First-principles data

Calculations on the band of the C-C stretch of CH bonded to two C and Hf (the lower in wavenumber of 2 such; one mode per cell) at the reacting site before the step O-H* + O-Hf(C5H5)(NMe2)2* → (O)2Hf(C5H5)(NMe2)* + HNMe2 (earlier: HfCp(NMe2)3 binds at O-H and loses NMe2 as HNMe2) on amorphous SiO2 with 4.1 OH per nm² (1.5 nm² cell) with rev-vdW-DF2 (remark: not checked against measurements; one small patch, and a learned potential made the glass) yield an integrated IR absorption intensity per cell, polarised along the surface normal of 0.1 km/mol.